First-principles data

double perovskite Ba$_{2}$YRuO$_{6}$
functional: DFT (PBEsol)
computed band gap: 0.00 eV